DFT results

At the r2SCAN level, Li4Ca2MgSi2N6 (C2/m) shows a gravimetric heat capacity at constant volume (298 K) of 0.943 kJ/(kg K).

At the r2SCAN level, PtIn6Si2O9 (Fm-3m) shows a gravimetric heat capacity at constant volume (298 K) of 0.324 kJ/(kg K).

According to r²SCAN+U, orthorhombic FeBO$_3$ (Pnma) has a gravimetric heat capacity at constant volume (298 K) of 0.680 kJ/(kg K).

At the r2SCAN level, monoclinic SiPN$_3$ (Cc) shows a gravimetric heat capacity at constant volume (298 K) of 0.652 kJ/(kg K).